Simulation summary

formula  system  functional  result
the intermediate in the aqueous cleavage of the B-O bond of BF2-OSi(OH)3 (a cluster model of borosilicate glass) by F⁻ with NH4⁺  3 further explicit waters, etchant at 1 mol/L, its parts already together, associative path; at this point: adduct  ωB97M-V/SMD//B3LYP-D4  B(central)–O(leaving) Wiberg index 0.77; IAO charge on the central B atom 1.02 e; IAO-derived partial atomic charge on the O being displaced -0.91 e
second intermediate in the aqueous cleavage of the B-O bond of BF2-OSi(OH)3 (a cluster model of borosilicate glass) by H3PO4 with H3O⁺  3 further explicit waters, etchant at 1 mol/L, its parts already together, associative path; at this point: adduct  ωB97M-V/SMD//B3LYP-D4  B(central)–O(leaving) Wiberg index 0.59; IAO charge on the central B atom 1.03 e; IAO-derived partial atomic charge on the O being displaced -0.76 e
third transition state in the aqueous cleavage of the B-O bond of B(OH)2-OSi(OH)3 (a cluster model of borosilicate glass) by acid hydrolysis with H3O⁺  4 further explicit waters, etchant at 1 mol/L, associative path; at this point: B-O breaks and H transfer  ωB97M-V/SMD//B3LYP-D4  B(central)–O(leaving) Wiberg index 0.35; IAO charge on the central B atom 0.94 e; IAO-derived partial atomic charge on the O being displaced -0.81 e
first intermediate in the aqueous cleavage of the B-O bond of B(OH)F-OSi(OH)3 (a cluster model of borosilicate glass) by F⁻ with NH4⁺  3 further explicit waters, etchant at 1 mol/L, its parts already together, associative path; at this point: adduct  ωB97M-V/SMD//B3LYP-D4  B(central)–O(leaving) Wiberg index 0.80; IAO charge on the central B atom 1.00 e; IAO-derived partial atomic charge on the O being displaced -0.92 e
first transition state in the aqueous cleavage of the B-O bond of B(OH)2-OSi(OH)3 (a cluster model of borosilicate glass) by F⁻  2 further explicit waters, etchant at 1 mol/L, associative path; at this point: B-F forms  ωB97M-V/SMD//B3LYP-D4  B(central)–O(leaving) Wiberg index 0.89; IAO charge on the central B atom 0.93 e; IAO-derived partial atomic charge on the O being displaced -0.90 e; WBI(B–F, forming) 0.23